Calculated properties

When a (110)-cut slab of S1 Sc1 (≈11-Å-thick layer) is calculated with GGA-PBE, the work function is 3.02 eV.
When the (100) surface of Ni2B (I4/mcm) (9.9 Å film) is calculated with GGA-PBE, the work function is 4.38 eV.
When Nb1 O4 Ti1(100) (I-4m2) (7.8 Å thin film) is calculated with GGA-PBE, the work function is 3.91 eV.
When Au1 Li2 P1(0001) (P63/mmc) (3.9 Å thin film) is calculated with GGA-PBE, the work function is 1.50 eV.
When the (100) surface of FeB-type TiSi (Pnma) (9.7 Å film) is calculated with GGA-PBEsol, the work function is 3.02 eV.
We ran PBE+rVV10L on orthorhombic Co2P(001) (9.8 Å thin film) and found that its work function is 4.94 eV.
We ran r²SCAN+rVV10 on Hg_In in a sheet of Ga1 In1 Se2 (1/8 substitution) (remark: doubtful) and found that its work function is 5.55 eV.
We ran GGA-PBEsol on Mg2 Pb1(10-10) (P-3m1) (14.7 Å thin film) and found that its work function is 3.75 eV.
In experiments on Hf (P63/mmc), the work function is 3.53 eV (thermionic). We ran r²SCAN on hcp Hf(10-10) (11.0 Å thin film) and found that its work function is 3.92 eV.
When Ge1 Ni2 Pt2 Si1(11-20) (P3m1) (3.9 Å thin film) is calculated with GGA-PBEsol, the work function is 5.05 eV.
We ran GGA-PBEsol on Nb1 Si4 Ti1(110) (F222) (6.2 Å thin film) and found that its work function is 4.23 eV.
We ran GGA-PBEsol on a sheet of Hf4SeS3Te4 and found that its work function is 4.73 eV.
We ran GGA-PBEsol on the (001) surface of tetragonal LaC2 (I4/mmm) (16.3 Å film) and found that its work function is 4.20 eV.
When the (001) surface of TiMo2 (Fmmm) (6.6 Å film) is calculated with r²SCAN, the work function is 4.83 eV.
We ran PW91 on a (010)-cut slab of Ge1 Si1 Ti1 (thickness: approx. 8 Å, indexing: ordered cell, substitution: C for outermost Ge) and found that its work function is 3.88 eV.
When the (10-10) surface of TiPdGe (P-62m) (3.8 Å film) is calculated with GGA-PBEsol, the work function is 4.44 eV.
When Nb_Ta in a sheet of S2 Ta1 (doped with 25% niobium) is calculated with GGA-PBEsol (remark: doubtful), the work function is 5.24 eV.
When As2 Co1 Mn1(100) (Pmn21) (6.9 Å thin film) is calculated with GGA-PBE, the work function is 4.69 eV.
We ran GGA-PBE on the (110) surface of WMoGe4 (Cmme) (6.1 Å film) and found that its work function is 4.64 eV.
When the (10-10) surface of Cu2Al3 (P-3m1) (7.2 Å film) is calculated with PBE+D3(BJ), the work function is 4.41 eV.
When Cr1 Mo2 N4 W1(11-20) (P-3m1) (7.0 Å thin film) is calculated with LDA (remark: doubtful), the work function is 4.61 eV.
When MoAlB MAB phase(001) (9.3 Å thin film) is calculated with r²SCAN+rVV10, the work function is 4.44 eV.
When an isolated sheet of 1T-TiSe2 (5-layer) is calculated with LDA, the work function is 5.47 eV.
We ran PBE+D3(BJ) on a sheet of HfSnS2Se2 (Pm) (1 layer) (remark: doubtful) and found that its work function is 5.81 eV.